compound, space group, method, result
CuNbBr6, P1, r2SCAN+D4, calculated band-gap energy 1.43 eV
Pd2PtS6, P21/c, r2SCAN+rVV10, D_calc 5.75 g/cm3; decomposition energy ΔEd (compound minus competing phases) 24 meV/atom; cohesive energy 4.07 eV per atom